Calculated properties

Calculations on SnErLi (P63mc, no. 186) with r²SCAN yield a formation energy of -0.73 eV atom⁻¹.
Calculations on AgHf4N2 (Cmcm, no. 63) with r²SCAN yield a formation energy of -1.12 eV atom⁻¹.
Calculations on C14H8Cl3N3O5Pb (P-1) with r2SCAN+rVV10 yield a formation energy of -0.24 eV atom⁻¹.
With r²SCAN, we obtain for KNa2O2H (I4mm, no. 107) a formation energy of -1.36 eV atom⁻¹.
With r2SCAN+rVV10, we obtain for C7H7NO2S (P21/c, no. 14) a formation energy of -0.05 eV atom⁻¹.
Calculations on IrMg2CuO6 (P21/c, no. 14) with r2SCAN+U yield a formation energy of -1.68 eV atom⁻¹.
Calculations on Au4AgMg2Y (R-3m, no. 166) with r²SCAN yield a formation energy of -0.56 eV atom⁻¹.
Calculations on SrLiK2Br5 (Cmc21, no. 36) with r2SCAN+rVV10 yield a formation energy of -2.06 eV atom⁻¹.
With r²SCAN, we obtain for CdPbCaO2Cl2 (Cm, no. 8) a formation energy of -1.91 eV atom⁻¹.
With r2SCAN+rVV10, we obtain for DyK3As2S8 (C2/c, no. 15) a formation energy of -1.08 eV atom⁻¹.
Calculations on NaScS2O8 (C2/m, no. 12) with r²SCAN yield a formation energy of -2.17 eV atom⁻¹.
With r²SCAN, we obtain for In5Zn3Ba2 (Ibam, no. 72) a formation energy of -0.44 eV atom⁻¹.